compound & case & functional & remark & core-level Co 2p3/2 binding energy (from the Fermi level, calibrated to one measured line) [eV] \\
\hline
uncovered (111) face of CoSi$_2$ with a terminal silicon–cobalt–silicon trilayer & surface Co atom (bonded to 7 Si, and to Si of the adsorbate; 0.4 Å below the adsorbate-free surface's top heavy atom) beside reacted SiCl4 (split into Cl2Si (on Co) and 2 × Cl (on Co and Si)), adsorbed at a surface density of 0.91 × 10¹⁴ per cm² & RPBE ΔSCF on r2SCAN+rVV10 geometries & its lab check passed, but had no case like this; its calibration, in a metal, may not carry over; other products may be lower & 778.99 \\
bare (0001)-oriented cobalt surface & surface Co atom (bonded to 9 Co, and to C and Pt of the adsorbate; 0.2 Å above the adsorbate-free surface's top heavy atom; one of 2 alike) beside reacted Pt(MeCp)Me3 (split into C7H10Pt (on Co) and 2 × CH3 (on Co)), adsorbed at a surface density of 1.19 × 10¹⁴ per cm² & PBEsol ΔSCF on r2SCAN+rVV10 geometries & its lab check passed, but had no case like this; its calibration, in a metal, may not carry over; other products may be lower; about the mean of a spin-split line & 778.19 \\